monoclinic Zr2C (dizirconium carbide) (C2/m, No. 12) was studied in HSE06 hybrid DFT, where its density of states N(E) averaged over approximately EF ± 0.4 eV equals 0.450 states/eV per atom.
A W(Si)^{×} center (site 1 of 2) in rhombohedral W2TiSi2C5 (R3m, No. 160) (40-atom cell) was studied in r²SCAN+D3(BJ)-ATM, where its density of states N(E) averaged over approximately EF ± 0.4 eV equals 0.358 states/eV per atom.
Within r²SCAN+SOC, a V(Ir)^{×} center (site 2 of 2) in orthorhombic Y2Ir4RhB4 (Fmmm, No. 69) (33-atom cell) is found to have a density of states N(E) averaged over approximately EF ± 0.4 eV of 0.240 states/eV per atom.
A Ga(Al) center (next to 4 Al, 2 Nb, 4 Ni and 4 Ru) in orthorhombic NbRu2NiAl2 (Amm2, No. 38) (25% Ga) was studied in HSE06 hybrid DFT, where its density of states N(E) averaged over approximately EF ± 0.4 eV equals 0.425 states/eV per atom.
Within HSE06 hybrid DFT, a N(i)^{×} center in trigonal Mn6CN2 (P-31m, No. 162) (27-atom cell) is found to have a density of states N(E) averaged over approximately EF ± 0.4 eV of 0.341 states/eV per atom, a spin polarization near the Fermi level of -14.55 %, a net spin magnetic moment per cell of 52.05 Bohr magnetons and a max. atomic spin moment ms of 2.974 Bohr magnetons.
Within SG4, Au substituting for Ge in Sr2GeAsSb (P-1) (1 in 6) is found to have a density of states N(E) averaged over approximately EF ± 0.4 eV of 0.224 states/eV per atom.
Within HSE06 hybrid DFT, Pd8As2P (C2/m) is found to have a density of states N(E) averaged over approximately EF ± 0.4 eV of 0.249 states/eV per atom.
Within DFT (PBEsol), ThSi2-type YSi2 (I41/amd) is found to have a density of states N(E) averaged over approximately EF ± 0.4 eV of 0.429 states/eV per atom.
Within vdW-DF-cx+U, a V(Ta)^{×} center in tetragonal Ta2TiO6 (P42/mnm, No. 136) (36-atom cell) is found to have a density of states N(E) averaged over approximately EF ± 0.4 eV of 0.101 states/eV per atom, a spin polarization near the Fermi level of 21.85 %, a net spin magnetic moment per cell of 3.037 Bohr magnetons and a max. atomic spin moment ms of 0.910 Bohr magnetons.
tetragonal Pt4InP (P4/mmm, No. 123) was studied in MS0, where its density of states N(E) averaged over approximately EF ± 0.4 eV equals 0.323 states/eV per atom.
Y3NiGa3Si2 (P31m) was studied in r²SCAN+rVV10, where its density of states N(E) averaged over approximately EF ± 0.4 eV equals 0.411 states/eV per atom.
Within DFT (PBEsol), a Ta(Cr)^{×} center in trigonal Ta3CrAl2C2 (P3m1, No. 156) (32-atom cell) is found to have a density of states N(E) averaged over approximately EF ± 0.4 eV of 0.436 states/eV per atom.
Ga substituting for Co in WMoRu5Co (Amm2) (1 in 4) was studied in r²SCAN+rVV10, where its density of states N(E) averaged over approximately EF ± 0.4 eV equals 0.781 states/eV per atom.
A Fe(Mn) center (next to 12 Ni) in tetragonal Mn2CoNi5 (P4/mmm, No. 123) (1 in 8) was studied in r2SCAN meta-GGA, where its density of states N(E) averaged over approximately EF ± 0.4 eV equals 0.620 states/eV per atom, its spin polarization near the Fermi level equals -45.19 %, its net spin magnetic moment per cell equals 49.55 Bohr magnetons and its max. atomic spin moment ms equals 3.659 Bohr magnetons.
Within HSE06 hybrid DFT, a V(Pd)^{×} center (10-fold site) in tetragonal TiPd5Sb (P4/mmm, No. 123) (28-atom cell) is found to have a density of states N(E) averaged over approximately EF ± 0.4 eV of 0.361 states/eV per atom.
GaB5P6 (P3m1) was studied in N12, where its density of states N(E) averaged over approximately EF ± 0.4 eV equals 0.092 states/eV per atom.
Within HSE06 hybrid DFT, Sr2AuZn3 (Fmmm) is found to have a density of states N(E) averaged over approximately EF ± 0.4 eV of 0.530 states/eV per atom.
As substituting for Si (14-fold site) in Ti2NbSi6 (C222) (1 in 24) was studied in HSE06 hybrid DFT, where its density of states N(E) averaged over approximately EF ± 0.4 eV equals 0.231 states/eV per atom.
Within vdW-DF-cx, tetragonal HfCoAl5 (P4/mmm, No. 123) is found to have a density of states N(E) averaged over approximately EF ± 0.4 eV of 0.345 states/eV per atom.
A neutral Te vacancy (site 3 of 3) in NbW3S5Te3 (P3m1) (36-atom cell) was studied in HSE06 hybrid DFT, where its density of states N(E) averaged over approximately EF ± 0.4 eV equals 0.128 states/eV per atom.
Hg substituting for Zn in CaMgZn2Al2 (P-3m1) (1 in 12) was studied in mBEEF, where its density of states N(E) averaged over approximately EF ± 0.4 eV equals 0.364 states/eV per atom.
Pt substituting for Rh (4-fold site) in La2Rh3CuGa4 (P-4m2) (8.33% Pt) was studied in r²SCAN+SOC, where its density of states N(E) averaged over approximately EF ± 0.4 eV equals 0.662 states/eV per atom.
tetragonal La4Y4BiSb3 (I4mm, No. 107) was studied in optB88-vdW, where its density of states N(E) averaged over approximately EF ± 0.4 eV equals 1.055 states/eV per atom.
A Sc(La)^{×} center in tetragonal Mg6LaSc (P4/mmm, No. 123) (32-atom cell) was studied in HSE06 hybrid DFT, where its density of states N(E) averaged over approximately EF ± 0.4 eV equals 0.441 states/eV per atom.